| formula | theory | remark | result |
|---|---|---|---|
| MnPd (001)/Sb2Se3 (101) interface, coincidence cell 2 | r²SCAN+rVV10 | this method failed a lab check: work of separation | work of separation 1.76 J m⁻² |
| LiGa (110)/rhombohedral GeTe (11-20) interface | r²SCAN+rVV10 | this method failed a lab check: work of separation | work of separation 1.04 J m⁻² |
| monolayer PdS2 contacted by Ti (0001) | r²SCAN+rVV10 with HSE06 band edges | the sheet didn't stay whole; this method failed a lab check: a barrier's change between two contacts, against spectra | φ_Bn 1.34 eV; φ_Bp 0.897 eV |
| RuP2 (001)/monoclinic HfZrO4 (102) [ferroelectric hafnia (210)] interface, coincidence cell 3 | r²SCAN+rVV10 | - | work of separation 1.37 J m⁻²; shortest nearest-neighbor distance across the interface 1.72 Å; interface dipole potential 1.47 eV |